Computed values

We ran r2SCAN on the oxygen vacancy near the interface between amorphous Al2O3 and ZnO(11-20) (5.5 Å into the ZnO from interface 1, total charge 0, reaction: the O vacancy + H2 → 2 H on its cations) (remark: one path at one site in one model; not checked against measurements) and found that its barrier for the forward reaction is 0.45 eV, its reverse activation energy is 1.51 eV and its energy of the final state relative to the initial state is -1.07 eV.
We ran RPBE on a near-interface Ga dangling bond with three N back-bonds at SiO2 on both polar faces of Al0.25Ga0.75N (0.6 Å into the Al0.25Ga0.75N from interface 1, the metal face, (0001), of Al0.25Ga0.75N against SiO2, total charge 0, reaction: among the atoms of Ga-H + NH3, a step that breaks Ga-H, Ga-O and N-H and forms Al-N, Al-H, Ga-O and H-H) (remark: one path at one site in one model; a more direct path may be much lower; the H2 is bound to the site; not checked against measurements) and found that its barrier for the forward reaction is 1.82 eV and its reverse activation energy is 0.92 eV.
When an oxygen vacancy (V_O) in the vicinity of the β-Ga2O3(-201)/amorphous Al2O3 interface (5.0 Å into the amorphous Al2O3 from interface 1, total charge +2, reaction: H in the O vacancy + H on a nearby anion → the vacancy + H2) is calculated with r2SCAN (remark: one path at one site in one model; not checked against measurements), the barrier for the forward reaction is 0.30 eV, the reverse activation energy is 1.35 eV and the energy of the final state relative to the initial state is -1.05 eV.
When V_O near the interface of orthorhombic Hf0.5Zr0.5O2 with its (100) face on amorphous SiO2 (5.0 Å into the amorphous SiO2 from interface 1, total charge 0, reaction: Si-Si + HF → Si-F + H-Si) is calculated with r2SCAN (remark: one path at one site in one model; may include a change elsewhere in the stack; not checked against measurements), the barrier for the forward reaction is 1.27 eV, the reverse activation energy is 3.07 eV and the energy of the final state relative to the initial state is -1.81 eV.
We ran r2SCAN+rVV10 on an O vacancy near the interface of SiO2 with the polar basal-plane faces of 4H-SiC, model 4 (5.1 Å into the amorphous SiO2 from interface 1, the Si face, (0001), of 4H-SiC against SiO2, total charge 0, reaction: Si-Si + a free H atom → Si• + H-Si, or a bridge of H) (remark: one path at one site in one model; may include a change elsewhere in the stack; the start is hardly a minimum; not checked against measurements) and found that its barrier for the forward reaction is 0.03 eV and its energy of the final state relative to the initial state is -2.33 eV.
We ran r2SCAN on a Si dangling bond (backed by three O) near the interface of SiO2 on Si0.75Ge0.25(110) strained to Si (4.3 Å into the amorphous SiO2 from interface 2, total charge 0, reaction: Si-H + HF → Si-F + H2) (remark: one path at one site in one model; not checked against measurements) and found that its barrier for the forward reaction is 1.57 eV.
We ran RPBE on a Ge dangling bond (backed by two Si and one Ge) near the interface of SiO2 on relaxed Si0.5Ge0.5(001) (0.9 Å into the Si0.5Ge0.5 from interface 1, total charge 0, reaction: Ge-H → bare Ge + H in a nearby bond) (remark: one path at one site in one model; the same calculation in HSE06 missed its lab check) and found that its barrier for the forward reaction is 1.87 eV.
We ran HISS on an O vacancy near the interface of Al2O3 on As-terminated In0.5Ga0.5As(001) (1.8 Å into the amorphous Al2O3 from interface 1, the upper As-terminated (001) face of In0.5Ga0.5As against Al2O3, total charge 0, reaction: the O vacancy + H2 → 2 H on its cations) (remark: one path at one site in one model; an end point may not be fully relaxed; the path dips below its start; not checked against measurements) and found that its barrier for the forward reaction is 0.18 eV and its energy of the final state relative to the initial state is -1.75 eV.
When V_O defect in the interface region of a-Al2O3 on a-SiO2 (1.2 Å into the amorphous Al2O3 from interface 2, total charge +1, reaction: H in the O vacancy → the vacancy + H on a nearby anion) is calculated with HSE06 (remark: one path at one site in one model; may include a change elsewhere in the stack; more than one step, with one saddle converged; not checked against measurements), the barrier for the forward reaction is 2.60 eV and the reverse activation energy is 1.34 eV.
When the O_3≡Ge• center near the Ge(001)/nitrided GeO2 interface (5.1 Å into the amorphous GeO2 from interface 1, total charge 0, reaction: Ge• + HCl → Ge-Cl + H) is calculated with RPBE (remark: one path at one site in one model; the released atom ends up bonded, not free; not checked against measurements), the barrier for the forward reaction is 0.99 eV, the reverse activation energy is 1.10 eV and the energy of the final state relative to the initial state is -0.11 eV.
When a near-interface Si dangling bond backed by three Si, HfSiO4 on Si(001) (0.5 Å into the Si from interface 2, the lower (001) face of Si against HfSiO4, total charge 0, reaction: Si-H → H in one of that atom's back bonds) is calculated with HSE06 (remark: one path at one site in one model; this method missed its lab check), the barrier for the forward reaction is 1.67 eV, the reverse activation energy is 0.16 eV and the energy of the final state relative to the initial state is 1.52 eV.
We ran r2SCAN on an O vacancy near the interface of SiO2 on Si(001) (0.0 Å into the Si from interface 1, total charge 0, reaction: Si-Si + NH3 → Si-NH2 + H-Si) (remark: one path at one site in one model; the bonds that change differ from those named; may include a change elsewhere in the stack; more than one step, with one saddle converged; not checked against measurements) and found that its barrier for the forward reaction is 1.97 eV and its reverse activation energy is 1.39 eV.
When a Si dangling bond (backed by three Si) near the interface of Al2O3 on Si(001) (0.9 Å into the Si from interface 1, the upper (001) face of Si against Al2O3, total charge -1, reaction: Si-H + H in a bond of the channel → bare Si + H2) is calculated with HSE06 (remark: one path at one site in one model; the bonds that change differ from those named; this method missed its lab check), the barrier for the forward reaction is 2.06 eV.
When O vacancy in the vicinity of the a-SiO2/a-HfO2 interface (model no. 2) (1.2 Å into the amorphous SiO2 from interface 1, total charge 0, reaction: Si-Si + H2O → Si-OH + H-Si) is calculated with HSE06 (remark: one path at one site in one model; not checked against measurements), the barrier for the forward reaction is 2.15 eV, the reverse activation energy is 2.23 eV and the energy of the final state relative to the initial state is -0.09 eV.
We ran RPBE on an In dangling bond (backed by two As and two O) near the Al2O3/In-terminated InAs(001) interface (1.0 Å into the InAs from interface 1, the upper cation-terminated (001) face of InAs against Al2O3, total charge 0, reaction: In• + HF → In-F + H) (remark: one path at one site in one model; the released atom ends up bonded, not free; an end point may not be fully relaxed; may include a change elsewhere in the stack; the path dips below its start; the reactants have a lower arrangement; a carrier stays in the bands, so the reacting atoms have another charge; not checked against measurements) and found that its barrier for the forward reaction is 0.24 eV and its energy of the final state relative to the initial state is -0.06 eV.
We ran HISS on a normal As–As bond in the vicinity of the GaAs(001)/Al2O3 interface (GaAs with As termination) (1.5 Å into the GaAs from interface 2, the lower As-terminated (001) face of GaAs against Al2O3, total charge +1, reaction: among the atoms of As-H-As, a step that breaks As-H, As-As and O-Al and forms As-As, As-Al and O-H) (remark: one path at one site in one model; a more direct path may be much lower; an end point may not be fully relaxed; more than one step, with one saddle converged; not checked against measurements) and found that its barrier for the forward reaction is 2.78 eV.